Simulation summary

Fe substituting for Zr (Fe(Zr)) in monoclinic zirconium(IV) oxide (charge +2, spin 3, about C1 symmetry, nucleus: O with 1 Fe at 1.94 Å and 3 Zr at 2.26 to 2.73 Å, 1.94 Å from the atom with the most spin) was studied in r2SCAN on HSE06 geometries (remark: in a test radical the isotropic part was over 25% off the all-electron value), where its a_iso(¹⁷O) equals -8.15 MHz and its oxygen-17 anisotropic hyperfine constant b, defined by A∥ = a + 2b equals -3.48 MHz.
The reaction MoCl5 → MoCl4* + Cl* at a full inhibitor layer of (dimethylamino)trimethylsilane (bound by SiMe3(NMe2) → SiC5H14N* + ½ H2; 0.9 per nm²) on clean NiSi(010) facet (space group No. 62 in the Pnma setting, shortest lattice vector b) (1.13 nm² supercell, gas pressure 10 Pa) was studied in transition-state theory on optB88-vdW//r2SCAN+rVV10 (remark: not checked against measurements; an unconfirmed saddle; other bonds change too; the slab has a lower form; with estimated vibrations), where its log10(k_−1/s⁻¹) for the reverse step at 400 °C equals 10.7.